Zn2STe (R3m), -1.5% uniaxial strain along [0001], other dimensions held | GLLB-SC | hole mass (harmonic mean over directions) 0.257 m_e
ordered Cd0.5Zn0.5S (No. 115) | LDA | hole mass (harmonic mean over directions) 0.317 m_e
YGaN2 (No. 115) | PBE | hole mass (harmonic mean over directions) 1.462 m_e | shear modulus (Hill average) 35.33 GPa | Young's modulus (Hill average) 96.90 GPa | elastic constant C11 209.6 GPa | elastic constant C12 60.07 GPa
Si2P2O (Cmc21) | PBE+D3 | hole mass (harmonic mean over directions) 0.732 m_e
BeZnS2 (P-4m2), -1.2% uniaxial strain along [100] | r2SCAN | hole mass (harmonic mean over directions) 0.459 m_e
rock-salt SrSe (Fm-3m), -2.4% uniaxial strain along [110], other dimensions held | revPBE | hole mass (harmonic mean over directions) 0.447 m_e | energy relative to the unstrained cell 4.429 meV/atom | uniaxial stress, positive in tension -1.798 GPa
rock-salt MgS, +2% (001) biaxial strain | PBEsol | hole mass (harmonic mean over directions) 0.477 m_e | energy relative to the unstrained cell 6.885 meV/atom | mean in-plane stress, positive in tension 3.037 GPa
Ga2AlN3 (No. 156) | TPSS | hole mass (harmonic mean over directions) 0.437 m_e
cubic BAs, +3% (001) biaxial strain | SCAN | hole mass (harmonic mean over directions) 0.212 m_e | energy relative to the unstrained cell 23.07 meV/atom | mean in-plane stress, positive in tension 8.828 GPa
ordered In0.5Al0.5N (No. 160) | PBEsol | hole mass (harmonic mean over directions) 0.329 m_e | shear modulus (Hill average) 74.80 GPa | Young's modulus (Hill average) 194.5 GPa | elastic constant C11 278.0 GPa | elastic constant C12 103.6 GPa
BeTe (No. 216), -2% uniaxial deformation along [111] | mBJ | hole mass (harmonic mean over directions) 0.324 m_e
ordered GaP0.25As0.75 (No. 215) | PBEsol | hole mass (harmonic mean over directions) 0.106 m_e | shear modulus (Hill average) 45.48 GPa | Young's modulus (Hill average) 112.9 GPa | elastic constant C11 115.3 GPa | elastic constant C12 51.53 GPa
ScAlAs2 (No. 115) | r2SCAN | hole mass (harmonic mean over directions) 0.914 m_e
rock-salt SrS (No. 225), +1.5% (001) biaxial strain | PBE+D3(BJ) | hole mass (harmonic mean over directions) 0.541 m_e | energy relative to the unstrained cell 4.300 meV/atom | mean in-plane stress, positive in tension 1.851 GPa
rock-salt BaS (No. 225) | RPBE | hole mass (harmonic mean over directions) 0.621 m_e
antifluorite Rb2Se (Fm-3m), -2.25% biaxial strain in the (001) plane, other dimensions held | LDA (remark: doubtful) | hole mass (harmonic mean over directions) 2.085 m_e